DFT results

Bi2PtPdSr (space group P21/m, monoclinic) was studied in DFT-HSE06, where its calculated E_gap with SO coupling equals 0.00 eV.
CuPt2Si4 (space group Cc, monoclinic) was studied in DFT-r2SCAN, where its nearest-neighbour Cu–Si distance equals 2.30 Å, its nearest-neighbour Pt–Si distance equals 2.35 Å and its shortest Si–Si distance equals 2.41 Å.
Within DFT-r2SCAN, Zn4Pd5Ti (space group P4/mmm, tetragonal) is found to have a nearest-neighbour Pd–Zn distance of 2.63 Å and a nearest-neighbour Ti–Pd distance of 2.76 Å.
PuKCs2O5 (space group Immm, orthorhombic) was studied in DFT-r2SCAN, where its net magnetic moment μ equals 0.00 Bohr magnetons per atom.
SrZnNiP2O8 (space group P-1, triclinic) was studied in r²SCAN+U, where its modulus of rigidity equals 46.9 GPa, its Young's modulus equals 120 GPa, its Poisson's ratio (μ) equals 0.28, its crystal density equals 4.35 g/cm3, its bulk modulus (K) equals 87.9 GPa and its universal anisotropy index (5G_V/G_R + K_V/K_R − 6) equals 0.52.
Eu3Mn2CmO8 (space group Amm2) was studied in DFT-HSE06, where its calculated energy band gap equals 0.00 eV.
Within DFT-r2SCAN, antiperovskite RhFe3N is found to have a relative change in magnetic moment per unit volumetric strain, (dM/M)/(dV/V) of 0.42 and a bulk modulus (K) of 218 GPa.
Within DFT-r2SCAN, Sr3Sm2UN6 (space group C2/m) is found to have an E(VB) − E(VB−1) of 0.00 eV.
Within DFT-r2SCAN, LuLi8O6 (space group R-3, rhombohedral) is found to have a V/N of 9.1 Å^3/atom.
Within DFT-r2SCAN, AuCuS (space group Cmcm, orthorhombic) is found to have an electron effective mass along the b axis of 0.26 mₑ, an electron effective mass along c of 0.28 mₑ and a m_e* along a of 0.42 mₑ.
HfMnSe4 (space group P2/m, monoclinic) was studied in r²SCAN+rVV10, where its Mn 3d contribution to N(E_F) in states per eV per Mn atom equals 0.067, its Hf 5d contribution to N(E_F) in states per eV per Hf atom equals 0.028 and its Se 4p contribution to N(E_F) in states per eV per Se atom equals 0.036.
AlGe (space group Cmc21, orthorhombic) was studied in DFT-r2SCAN, where its DOS at the Fermi level equals 0.14 per eV per atom.
Within DFT-r2SCAN, LaFeNiP2 (space group I-4m2) is found to have a La 5d contribution to N(E_F) in states per eV per La atom of 0.65, a La 4f contribution to N(E_F) in states per eV per La atom of 0.13, a Fe 3d contribution to N(E_F) in states per eV per Fe atom of 0.78, a Ni 3d contribution to N(E_F) in states per eV per Ni atom of 0.50 and a P 3p contribution to N(E_F) in states per eV per P atom of 0.28.
Within DFT-r2SCAN, Ir5MoTi4 (space group P4/mmm, tetragonal) is found to have a ΔH_f of -0.78 eV atom⁻¹.
Within DFT-r2SCAN, Er2O2S (space group P-3m1) is found to have an effective mass of holes in the a–b plane of 0.74 mₑ and an effective mass of holes in the c direction of 5.9 mₑ.
Within r²SCAN+rVV10, C10H10N2 (space group P21, monoclinic) is found to have a m_e* (18° from [10−1]) of 12 mₑ, an electron effective mass along the b axis of 15 mₑ and a m_e* (8° from [101]) of 41 mₑ.
Be2(AsO4)(OH)·2H2O (space group P21/c) was studied in r²SCAN+rVV10 shifted to the HSE06 gap, where its RI at 589 nm (20° from the c axis) equals 1.53, its real part of the refractive index for E ∥ b at 589 nm equals 1.55 and its principal refractive index at 589 nm (47° from a) equals 1.56.
FeCs3S3 (space group Cmce, orthorhombic) was studied in r²SCAN+rVV10, where its effective mass of electrons equals 37.00 mₑ.
V2NiTe4 (space group C2/m, monoclinic) was studied in DFT-r2SCAN, where its Ni 3d contribution to N(E_F) in states per eV per Ni atom equals 0.51, its V 3d contribution to N(E_F) in states per eV per V atom equals 0.44, its Te 5s contribution to N(E_F) in states per eV per Te atom equals 0.009 and its Te 5p contribution to N(E_F) in states per eV per Te atom equals 0.14.
LaB2C (space group R-3m) was studied in DFT-r2SCAN, where its ΔH_f equals -0.52 eV atom⁻¹.
uranyl dichloride (space group Pnma, orthorhombic) was studied in DFT-r2SCAN, where its E(VB) − E(VB−1) equals 0.06 eV.
HfP2S8 (space group P-4n2, tetragonal) was studied in r²SCAN+rVV10 shifted to the HSE06 gap, where its refractive index at 589 nm (E ⊥ c) equals 2.48 and its refractive index along the c axis at 589 nm equals 2.33.
Al2Cu4Ba (space group I4/mcm, tetragonal) was studied in DFT-r2SCAN, where its optical reflectivity R at 450 nm equals 48 %, its optical reflectivity R at 550 nm equals 48 %, its optical reflectivity R at 633 nm equals 49 % and its optical reflectivity R at 650 nm equals 50 %.
Cu2CeLiP2 (space group P-3m1, trigonal) was studied in DFT-r2SCAN, where its worst-axis resistivity scaling figure of merit ρ_0 × λ equals 130 ×10⁻¹⁶ Ω m² and its charge-current spin polarization P_j equals -10 %.